Simulation summary

MACE-MPA-0 (machine-learned potential) predicts that LiSc2NbO6 (space group R3) (+1.5% biaxial strain parallel to (0001)) has an energy relative to the unstrained structure of 4.600 meV/atom and an avg. in-plane stress (+ = tension) of 4.025 GPa. r²SCAN+D4 gives BaCdS2O8 (space group R-3) a ΔH_f of -2.0 eV atom⁻¹.